OH-terminated m-HfO₂(001) (7.6 bridging OH nm⁻²), surface O atom (bonded to 2 Hf, and to Hf of the adsorbate; 0.1 Å below the adsorbate-free surface's top heavy atom; O-Hf 2.15 to 2.21 Å, O-adsorbate Hf 2.00 Å) beside the adsorbed product of the step O-H* + (O)2Hf(NEtMe)2* → (O)3Hf(NEtMe)* + HNEtMe (earlier: Hf(NEtMe)4 binds at O-H and loses NEtMe as HNEtMe, then the grafted group loses NEtMe as HNEtMe to another O-H), coverage 0.95 per nm²; r²SCAN on r²SCAN+rVV10 geometries (remark: the product may have lower forms); ground-state Bader charge of O -1.31 e; net Bader charge of the core-ionized oxygen atom, core-hole charge included -0.79 e